DFT results

With B3LYP-D4/C-PCM, we obtain for the first transition state in the aqueous cleavage of the Ga-N bond of GaF2(H2O)-NHGa(OH)2(H2O) (a cluster model of GaN) by F⁻ (3 further explicit waters, etchant at 1 mol/L, a path on which the metal first binds the new group; at this point: Ga-F forms) a length of the Ga–N bond to the leaving group of 1.955 Å, a magnitude of the imaginary frequency ν‡ of 71 cm⁻¹, a Ga-F distance (forming bond) of 2.825 Å and an angle between the incoming and leaving groups at the reaction center of 77 °.